Computed values

| Compound | Space group | System | Method | Remark | Result | expt. |
|---|---|---|---|---|---|---|
| CoNi3Si8 | R-3m | - | SCAN | - | average DOS within approximately ±0.4 eV of the Fermi level 0.185 states/eV per atom | - |
| AuAg2Cu2In7 | P2 | ε_biax = -1% in the (001) plane | LDA | - | average DOS within approximately ±0.4 eV of the Fermi level 0.359 states/eV per atom | - |
| LiNbO2 | P3m1 | at 2 GPa | PBE+D3(BJ) | - | average DOS within approximately ±0.4 eV of the Fermi level 0.266 states/eV per atom | - |
| RhPtNi3Al10 | Pm | - | GGA-PBE | - | average DOS within approximately ±0.4 eV of the Fermi level 0.400 states/eV per atom | - |
| WMo2ReSe8 | Pmm2 | +2% biaxial strain in the (010) plane, other dimensions held | GFN1-xTB (tight binding) | doubtful: it relaxed to a cell whose proportions differ from the given one's by over 8% | average DOS within approximately ±0.4 eV of the Fermi level 0.249 states/eV per atom; strain-induced change in total energy 6.429 meV atom⁻¹; average in-plane normal stress (+ tensile, − compressive) 2.735 GPa | - |
| Pb2Ge5Si5 | P3m1 | +0.8% biaxial strain in the (0001) plane | LAK | - | average DOS within approximately ±0.4 eV of the Fermi level 0.052 states/eV per atom | - |
| CoNi | Imma | - | BLYP | - | average DOS within approximately ±0.4 eV of the Fermi level 1.153 states/eV per atom; spin polarization near the Fermi level -68.95 %; highest spin magnetic moment among all atomic sites 1.600 Bohr magnetons | CoNi (Fm-3m): ordered moment 1.8 μB (for Co, neutron diffraction) |
| HfNb2Mo3N6 | P-6m2 | P-6m2 site ordering, fraction of unlike pairs = 0% | GGA-PBE | - | average DOS within approximately ±0.4 eV of the Fermi level 0.487 states/eV per atom | - |
| TaNb2N3 | C2/m | - | r²SCAN | - | average DOS within approximately ±0.4 eV of the Fermi level 0.363 states/eV per atom | - |
| MnFeNi2 | Pmmm | +1.5% biaxial strain in the (010) plane, other dimensions held | GGA-PBEsol | - | average DOS within approximately ±0.4 eV of the Fermi level 0.945 states/eV per atom; highest spin magnetic moment among all atomic sites 2.966 Bohr magnetons; strain-induced change in total energy 5.662 meV atom⁻¹; average in-plane normal stress (+ tensile, − compressive) 5.506 GPa | - |
| TaNb5As2P4 | Imm2 | - | GGA-PBEsol | - | average DOS within approximately ±0.4 eV of the Fermi level 0.264 states/eV per atom | - |
| HfNb3O8 | Immm | 3 GPa | GGA-PBE | - | average DOS within approximately ±0.4 eV of the Fermi level 0.543 states/eV per atom | - |
| Ti3W3Al2C4 | P-3m1 | - | LDA | - | average DOS within approximately ±0.4 eV of the Fermi level 0.361 states/eV per atom | - |
| WTiMo2Se8 | Pmm2 | - | r²SCAN+rVV10 | - | average DOS within approximately ±0.4 eV of the Fermi level 0.302 states/eV per atom | - |
| InGa5As2N8 | P-42m | - | r²SCAN | - | average DOS within approximately ±0.4 eV of the Fermi level 0.118 states/eV per atom | - |
| Re2WTaTe8 | Pm | - | rev-vdW-DF2 | - | average DOS within approximately ±0.4 eV of the Fermi level 0.440 states/eV per atom | - |
| ZrVSe4 | Pc | ε_biax = -3.6% in the (001) plane | GGA-PBEsol | - | average DOS within approximately ±0.4 eV of the Fermi level 0.367 states/eV per atom; spin polarization near the Fermi level 62.87 %; highest spin magnetic moment among all atomic sites 1.099 Bohr magnetons; strain-induced change in total energy 21.66 meV atom⁻¹; average in-plane normal stress (+ tensile, − compressive) -4.603 GPa | - |
| Zr2Nb4C3N3 | P3m1 | - | r²SCAN | - | average DOS within approximately ±0.4 eV of the Fermi level 0.273 states/eV per atom | - |
| ScMn2AlC | P4/mmm | spins alternating (001) planes | GGA-PBEsol | - | average DOS within approximately ±0.4 eV of the Fermi level 0.700 states/eV per atom; highest spin magnetic moment among all atomic sites 1.442 Bohr magnetons; E − EFM (FM-initialized reference) -14.14 meV per Mn atom | - |
| In2Al4N5Sb | P3m1 | 2 GPa | rev-vdW-DF2 | - | average DOS within approximately ±0.4 eV of the Fermi level 0.114 states/eV per atom | - |
| TiV2NbO8 | Cmm2 | uniaxial strain ε = -3% along [001] | GGA-PBE | - | average DOS within approximately ±0.4 eV of the Fermi level 0.367 states/eV per atom; spin polarization near the Fermi level 83.79 %; highest spin magnetic moment among all atomic sites 1.319 Bohr magnetons | - |
| Al3V3N8 | P-6 | sheared by +0.75% between the [1-100] and [0001] axes | AM05 | doubtful | average DOS within approximately ±0.4 eV of the Fermi level 0.164 states/eV per atom | - |
| AlPt3 | Pm-3m | - | GGA-PBEsol | - | average DOS within approximately ±0.4 eV of the Fermi level 0.582 states/eV per atom | - |
| TiNbC2 | R-3m | - | LDA | - | average DOS within approximately ±0.4 eV of the Fermi level 0.325 states/eV per atom | - |